When CoRu (R3̄m) (with the lattice vectors of CoFe) is calculated with r²SCAN, the density of states N(E) averaged over approximately EF ± 0.2 eV is 1.111 states/eV per atom, the mean carrier speed at the Fermi energy is 4.810 10⁵ m/s, the spin polarization near the Fermi level is -20.56 % and the maximum spin magnetic moment on a single atom is 1.302 μB.
When NbWO₄ (I4̄m2) is calculated with LDA, the density of states N(E) averaged over approximately EF ± 0.2 eV is 0.239 states/eV per atom.
We ran PBE+D3(BJ) on VPbSSe₃ (P3m1) and found that its density of states N(E) averaged over approximately EF ± 0.2 eV is 0.585 states/eV per atom, its spin polarization near the Fermi level is 57.89 % and its maximum spin magnetic moment on a single atom is 1.324 μB.
We ran GGA-PBEsol on Cd₃Ga₅ (Pmm2) and found that its density of states N(E) averaged over approximately EF ± 0.2 eV is 0.358 states/eV per atom.